Simulation summary

r2SCAN meta-GGA run on Na3CrS4 in I-43m finished: largest atomic moment = 1.18 μB, magnetisation = 0.07 T, lead of parallel spins over the best other order = 18 meV per magnetic atom
r2SCAN+U run on FeCrO7P in #4 finished: largest atomic moment = 3.95 μB, magnetisation = 0.00 T, lead of parallel spins over the best other order = -12 meV per magnetic atom